We ran PBE+D3(BJ) on a two-dimensional crystal of monoclinic Zr2Se3S3 [Pm] (2L) (remark: doubtful: the gap is so narrow that the bands may be inverted) and found that its CBM effective mass is 0.38 m₀.

When monoclinic Hg2Cd2MgS2Te3 [Cm] is calculated with r2SCAN (remark: doubtful: it includes the strain energy of another functional's geometry), the excess enthalpy over a mechanical mixture of Cm Cd3Hg2S2Te3 and Cm Mg3Hg2S2Te3 is -22.64 meV atom⁻¹.